Task: estimate the r²SCAN result for an O vacancy with added 2 H near the interface of SiO2 on GaN(1-100) (0.7 Å into the amorphous SiO2 from interface 1) (remark: one site in one model; shallow levels aren't counted; includes a wider rearrangement of the stack).
Answer: most stable defect charge state with the Fermi energy at the valence-band maximum of GaN 2 e and thermodynamically stable charge state at E$_{F}$ = E$_{CBM}$ in GaN 0.00 e

Q: What does r2SCAN molecular dynamics give for one impact of a neutral 50 eV Ar atom on bare Mo(110) slab (incident at 55° from the normal, on a line that passes 1.28 Å from Mo at the top and 1.59 Å from Mo at the top, slab at 0 K, depths below the host's highest atom, negative above it) (remark: one trajectory, not a mean)?
A: The E$_{kin}$ of the projectile at 26 fs is 47.54 eV, the E$_{kin}$ of the projectile at 30.4 fs is 40.22 eV, the E$_{kin}$ of the projectile at 33.3 fs is 35.51 eV, the E$_{kin}$ of the projectile at 44.8 fs is 38.74 eV, the E$_{kin}$ of the projectile at 63.6 fs is 40.96 eV and the E$_{kin}$ of the projectile at 86.5 fs is 42.06 eV.

Task: estimate the harmonic transition-state theory on r2SCAN+rVV10//rev-vdW-DF2 result for the reaction Ru(acac)2(CO)2* → Ru(acac)2(CO)* + CO* on Ru(10-15) precovered with 8.9 H per nm² (1.69 nm² cell, acac: acetylacetonate) (remark: the same calculation in rev-vdW-DF2 missed its lab check on clean surfaces' barriers; any barrier to entering the layer is left out; may be too fast, as any rise to the separated fragments isn't counted).
Answer: log10 of the probability of reaction per impinging gas molecule at 300 °C, provided the layer does not block it 0.0

Task: estimate the r2SCAN+rVV10 result for one Xe atom in amorphous SiBCN network in which 8% of the atoms are hydrogen (simulation cell Si$_{28}$B$_{24}$N$_{54}$C$_{8}$H$_{10}$) (at one cell's bottleneck, in a ring of 5 Si, 2 B, 2 C and 5 N atoms, centred 1.78 Å from the nearest atom of the undisturbed glass, closest contact Xe to B 2.46 Å) (remark: not checked against measurements; the glass is a bond-switching model).
Answer: gas permeation barrier, taken as the maximum insertion energy along the easiest path through the glass with respect to the free gas 3.08 eV, diffusion energy barrier ΔE$_{diff}$ (top of the easiest pathway through the glass, with the lowest-energy site as zero) 3.61 eV and ΔZPE (permeation barrier) 0.02 eV

Task: estimate the HSE06 result for a Si dangling bond (backed by three Si, a centre of the Pb family) with added H near the interface of HfO$_{2}$ on SiO$_{2}$ on Si(110) (0.6 Å into the Si from interface 4, the lower (110) face of Si against SiO2) (remark: one site in one model).
Answer: net spin magnetic moment in charge state 0 0.00 μ_B

Q: What does r²SCAN give for extra O atom at an interstitial site near the amorphous HfO$_{2}$/amorphous In$_{3}$GaZn$_{2}$O$_{8}$ interface (0.3 Å into the amorphous In3GaZn2O8 from interface 2, bonded to 1 Hf + 1 In + 1 O at charge 0, bonded to 2 Hf + 1 In at charge -2, Fermi level at the VBM of amorphous In3GaZn2O8, against O2 molecules) (remark: one site in one model; not converged with the cell's size; its depth differs with its charge; not checked against measurements)?
A: The E$_{f}$ (q = -1) is 2.45 eV.

Task: estimate the PBEsol result for the band of the rock of CH2 bonded to two C (the 4th highest in wavenumber of 5 such; one mode per cell) at the reacting site after the step O-H* + Ir(EtCp)(cod) → O-Ir(cod)* + EtCpH (cod = 1,5-cyclooctadiene) on α-cristobalite SiO2(101) with 4.9 single silanols per nm² (1.6 nm² cell) (remark: not checked against measurements; another conformer than in r2SCAN+rVV10; the product may have lower forms).
Answer: IR intensity per cell with the field normal to the surface 0.0 km/mol

Task: estimate the r²SCAN result for P bound to the Si vacancy in NbSi$_{2}$ (space group P6$_{2}$22, hexagonal) (remark: not checked against measurements).
Answer: common logarithm of the vacancy content per matrix atom that puts half of the P in P–vacancy complexes at 100 °C -75.8, common logarithm of the vacancy content per matrix atom that puts half of the P in P–vacancy complexes at 400 °C -42.4 and common logarithm of the vacancy content per matrix atom that puts half of the P in P–vacancy complexes at 800 °C -26.9

Task: estimate the RPBE//rev-vdW-DF2 result for the dissociation of adsorbed CH$_{3}$C(O)CHC(CH$_{2}$)O to adsorbed CH$_{2}$C(O)CHC(CH$_{2}$)O and H on Sc/Si-terminated ScSi(010) (unit cell with c < a < b) (remark: not checked against measurements).
Answer: reaction energy E$_{rxn}$, non-interacting separate adsorbates 0.09 eV

Q: What does PBE0-D3(BJ)//ωB97X-D3(BJ) give for the gas-phase dissociative ionization e⁻ + Zr(OMe)4(PH3) → Zr(OMe)3(PH3) + OCH3⁺ (rearranged) + 2 e⁻ (remark: not checked against measurements)?
A: The thermochemical threshold at 0 K is 11.88 eV.

Task: estimate the HSE06 result for an In vacancy near the interface of pseudomorphic In$_{0.5}$Ga$_{0.5}$As on InP(001) (5.1 Å into the In0.5Ga0.5As from interface 1, at a site bonded to 4 As) (remark: one site in one model; a metastable level; this method missed its lab check).
Answer: defect transition level above the valence band of In$_{0.5}$Ga$_{0.5}$As for charge -1 → -2, without lattice relaxation after the transition 0.52 eV, structural relaxation energy after vertical charging, q = -1 to q = -2 0.18 eV, defect transition level above the valence band of In$_{0.5}$Ga$_{0.5}$As for charge -2 → -1, without lattice relaxation after the transition 0.18 eV, structural relaxation energy after vertical charging, q = -2 to q = -1 0.16 eV and ΔQ = (Σ m$_{i}$ ΔR_i²)^½ between charge states -1 and -2 3.9 amu^½ Å

Q: What does RPBE on rescaled PBEsol geometries give for a (553)-oriented surface of Pt (space group Fm-3m, cubic) (unreconstructed, vicinal to (111)) (remark: not checked against measurements)?
A: The work function φ is 5.35 eV.
Measurements on Pt (Fm-3m) find a work function of 5.36 eV (approximate value).